Hf$_{2}$S$_{4}$SeSnTe in No. 8, strained +3.38% in shear between [100] and [010]; rVV10 (remark: without LO-TO splitting); highest zone-center phonon 304 cm-1
Ag$_{3}$C$_{6}$CoP$_{6}$ in No. 162; r2SCAN meta-GGA; formation energy 1.09 eV/atom
Al$_{2}$As$_{4}$MgSn in No. 121; TM; volume 24.7 Å³/atom
TiNbMo2 in Fm-3m; optB88-vdW; density of states within about 0.2 eV of the Fermi level 1.038 states/eV per atom; mean Fermi velocity 5.236 10⁵ m/s